{"formula": "bond scission of adsorbed CH3CH(CH2)OH that gives CH3C(CH2)OH* and H* on rhodium (111)", "xc": "rev-vdW-DF2", "d(C–H) at the transition state for the bond being cleaved [Å]": 1.44, "ν_imag of the transition state (magnitude, slab frozen) [cm^-1]": 620, "Bader charge on the adsorbate in the transition state (net) [e]": -0.05, "ZPE(TS) − ZPE(reactant state) [eV]": -0.23}
{"formula": "Mo(321) surface step *Mo(acac)2 → *Mo(CH3C(O)CHC(CH2)O)(acac) + *H", "case": "acac: acetylacetonate", "xc": "rev-vdW-DF2", "d(C–H) at the transition state for the bond being cleaved [Å]": 1.41, "ν_imag of the transition state (magnitude, slab frozen) [cm^-1]": 842, "Bader charge on the adsorbate in the transition state (net) [e]": -2.01, "ZPE(TS) − ZPE(reactant state) [eV]": -0.09}
{"formula": "dissociation of adsorbed cyclo[C(C(CH)(CH3))CCHC(CH3)(O)CHCH] into cyclo[C(C(C)(CH3))CCHC(CH3)(O)CHCH]* and H* on Ru(10-11)", "xc": "rev-vdW-DF2", "d(C–H) at the transition state for the bond being cleaved [Å]": 1.66, "ν_imag of the transition state (magnitude, slab frozen) [cm^-1]": 859, "Bader charge on the adsorbate in the transition state (net) [e]": -1.47, "ZPE(TS) − ZPE(reactant state) [eV]": -0.14}
{"formula": "reaction CCHCH2CHCCH2CH2CHO* + O* → CCHCH2CHCCH2CH2CO* + OH* on the Ir(111) surface", "xc": "rev-vdW-DF2", "d(C–H) at the transition state for the bond being cleaved [Å]": 1.27, "H–O distance in the transition state, forming bond [Å]": 1.39, "ν_imag of the transition state (magnitude, slab frozen) [cm^-1]": 1010, "Bader charge on the adsorbate in the transition state (net) [e]": -1.42, "ZPE(TS) − ZPE(reactant state) [eV]": -0.16}